When the gas-phase ligand exchange InF3 + BH3 → InHF2 + BH2F is calculated with r2SCAN-D4//ωB97X-D3(BJ) (remark: not checked against measurements), the 298 K enthalpy of the transition structure for elementary step 2 of 2 on the singlet PES relative to infinitely separated reactants is -137.0 kJ mol⁻¹.